Computed values

r²SCAN gives ScLa4 (space group R-3m) (P = 0.5 GPa) (remark: without LO-TO splitting) a highest phonon wavenumber at q = 0 (without LO–TO splitting) of 149 cm-1. HSE06 gives iron trialuminide (space group P4_2/mnm) a calculated electronic band gap of 0.66 eV.